Computed values

At the HSE06-D3(BJ)//r2SCAN+rVV10 level, the reaction Ga(CH3)2* + H* → GaCH3* + CH4(g) (elimination from an adsorbed fragment; the group's CH3 leaves with the other site's H, and its Ga atom bonds to that site) at two bonded surface atoms (Si-Ga(CH3)2 and Si-H) on otherwise passivated Si(110):H surface (simulation cell of area 1.25 nm²) (remark: its k-points omit Γ, so the gap may be too wide) shows a lowest unoccupied level of the slab (after the step, with any gaseous product gone, relative to vacuum) of -2.68 eV.
At the r2SCAN+rVV10 level, the etch step (*Ge)SiH2F + HCl(g) → *GeH + SiH2ClF(g) (HCl breaking the last Si-Ge back bond) on Ge(111) surface with each topmost Ge atom bonded to one H atom (in-plane cell area of 1.25 nm²) (remark: its k-points omit Γ, so the gap may be too wide) shows a lowest unoccupied level of the slab (after the step, with any gaseous product gone, relative to vacuum) of -3.21 eV.